First-principles data

| compound | space group | system | theory | remark | principal ²⁷Al hyperfine value (smallest in size) [MHz] | principal ²⁷Al hyperfine value (middle in size) [MHz] | principal ²⁷Al hyperfine value (largest in size) [MHz] |
|---|---|---|---|---|---|---|---|
| wurtzite aluminum nitride | P6$_3$mc, #186 | $\mathrm{C_{N}}$–$\mathrm{Si_{Al}}$ pair, charge +1, spin 1/2, about Cs symmetry, nucleus: Al with 4 N at 1.88 to 1.93 Å, 4.81 Å from the atom with the most spin | DFT-HSE06 | the isotropic part lacks core polarization | 1.70 | 1.85 | 6.42 |